BeZr<sub>3</sub>O in Cmcm; r²SCAN; 300 K resistivity of 8-nm-wide square nanowires from r2SCAN, corrected for spin-orbit interaction where applicable: 45.6 uOhm cm; τ<sub>Drude</sub> (300 K, r2SCAN, SOC-corrected where applicable): 6.4 fs; phonon-limited resistivity at 77 K from the Ziman formula (r2SCAN, including any spin-orbit correction): 8.16 uOhm cm; ω<sub>p</sub> (r2SCAN + SOC correction, if any): 3.53 eV; temperature coefficient of the phonon-limited resistivity at room temperature (r2SCAN, with any spin-orbit correction): 0.386 % per K; resistivity anisotropy ρ<sub>max</sub>/ρ<sub>min</sub> (r2SCAN, with any spin-orbit correction): 4.13